Calculated properties

r²SCAN+U gives double perovskite Ca2FeWO6 (P21/c) a density of 5.85 g/cm³ and an energy above competing phases of -13 meV/atom.

r²SCAN gives tetragonal Li3Mn2SnAs (P4mm, no. 99) an energy of formation of -0.47 eV per atom.